r2SCAN+rVV10 predicts that a CuInP2S6-type monolayer of CuInP2Se6 at the transition state of uniform polarization reversal (the polar form is taken with its dipole pointing up, doped by two symmetric gates, carriers at 300 K, atoms held fixed) (remark: not checked against measurements) has an electronic free energy relative to its polar form with 10×10¹³ holes per cm² of -63.02 meV per 10-atom cell, an electronic free energy relative to its polar form with 3×10¹³ holes per cm² of 56.53 meV per 10-atom cell, an electronic free energy relative to its polar form with 1×10¹³ holes per cm² of 95.48 meV per 10-atom cell, an electronic free energy relative to its polar form with no carriers of 115.50 meV per 10-atom cell, an electronic free energy relative to its polar form with 1×10¹³ electrons per cm² of 113.91 meV per 10-atom cell and an electronic free energy relative to its polar form with 3×10¹³ electrons per cm² of 108.73 meV per 10-atom cell.